According to DFT-r2SCAN, ScCoFeGe<sub>2</sub> [I-4m2] (biaxially strained by -2.25% in the (001) plane) has an ε<sub>zz</sub> (z normal to the (001) plane) of 1.984 %.
According to MACE-MPA-0 (machine-learned potential), tetragonal Cs2ThBr5I [I4mm] has a formation energy of -2.0 eV per atom.
At the SCAN+rVV10 level, Hf<sub>4</sub>ZrS<sub>9</sub>Te [P3m1] (under uniaxial strain of +1.5% in the [11-20] direction) shows an average DOS within approximately ±0.4 eV of the Fermi level of 0.188 states/eV per atom.
At the DFT-r2SCAN level, Zn<sub>3</sub>HgS<sub>4</sub> [Cmmm] (remark: without LO-TO splitting) shows an ω<sub>max</sub>(Γ) of 320 1/cm.